Within TM, W3V (#123) is found to have a mean magnitude of the group velocity on the Fermi surface of 6.896 10⁵ m/s.